DFT results

* the gas-phase reaction SiMe2(NH2)2 → SiMe(NH2)2 + Me: a collision-limit estimate on PBE0-D3(BJ) (remark: not checked against measurements) upper limit of log10 k∞ (k∞ in s⁻¹) at 200 °C -22.1, upper limit of log10 k∞ (k∞ in s⁻¹) at 300 °C -14.9, upper limit of log10 k∞ (k∞ in s⁻¹) at 400 °C -9.9
* gas-phase reaction Cu(nacnac)(NH3) → Cu(nacnac) + NH3, nacnac: N,N'-dimethyl-2,4-pentanediiminato: a collision-limit estimate on r2SCAN-D4//PBE0-D3(BJ) (remark: not checked against measurements) upper limit of log10 k∞ (k∞ in s⁻¹) at 200 °C 8.0, upper limit of log10 k∞ (k∞ in s⁻¹) at 300 °C 9.5, upper limit of log10 k∞ (k∞ in s⁻¹) at 400 °C 10.5
* the gas-phase reaction GeMe3(OSiH3) → GeMe2(OSiH3) + Me: a collision-limit estimate on CCSD(T)//PBE0-D3(BJ) (remark: not checked against measurements) upper limit of log10 k∞ (k∞ in s⁻¹) at 200 °C -19.2, upper limit of log10 k∞ (k∞ in s⁻¹) at 300 °C -12.6, upper limit of log10 k∞ (k∞ in s⁻¹) at 400 °C -8.0
* the gas-phase reaction Ru(EtCp)(dmpd) → Ru(EtCp) + dmpd, dmpd: 2,4-dimethylpentadienyl: a collision-limit estimate on ωB97M-V//PBE0-D3(BJ) (remark: not checked against measurements; unsure, as CCSD(T) disagrees) upper limit of log10 k∞ (k∞ in s⁻¹) at 200 °C -33.9, upper limit of log10 k∞ (k∞ in s⁻¹) at 300 °C -24.2, upper limit of log10 k∞ (k∞ in s⁻¹) at 400 °C -17.4
* gas-phase reaction TiCl2(NH2)2 → TiCl2(NH2) + NH2: a collision-limit estimate on r2SCAN-D4//PBE0-D3(BJ) (remark: not checked against measurements) upper limit of log10 k∞ (k∞ in s⁻¹) at 200 °C -19.7, upper limit of log10 k∞ (k∞ in s⁻¹) at 300 °C -13.2, upper limit of log10 k∞ (k∞ in s⁻¹) at 400 °C -8.6
* the gas-phase reaction W(CF3)Cl5 → WCl5 + CF3: a collision-limit estimate on CCSD(T)//PBE0-D3(BJ) (remark: not checked against measurements; spin-orbit coupling is treated only roughly) upper limit of log10 k∞ (k∞ in s⁻¹) at 200 °C 9.6, upper limit of log10 k∞ (k∞ in s⁻¹) at 300 °C 11.3, upper limit of log10 k∞ (k∞ in s⁻¹) at 400 °C 12.4
* gas-phase reaction [BH2Br]2 → 2 BH2Br: a collision-limit estimate on ωB97M-V//PBE0-D3(BJ) (remark: not checked against measurements) upper limit of log10 k∞ (k∞ in s⁻¹) at 200 °C 8.3, upper limit of log10 k∞ (k∞ in s⁻¹) at 300 °C 10.1, upper limit of log10 k∞ (k∞ in s⁻¹) at 400 °C 11.3
* gas-phase reaction HfCl2 → HfCl + Cl: a collision-limit estimate on ωB97M-V//PBE0-D3(BJ) (remark: not checked against measurements; spin-contaminated; spin-orbit coupling is treated only roughly) upper limit of log10 k∞ (k∞ in s⁻¹) at 200 °C -41.1, upper limit of log10 k∞ (k∞ in s⁻¹) at 300 °C -31.1, upper limit of log10 k∞ (k∞ in s⁻¹) at 400 °C -24.1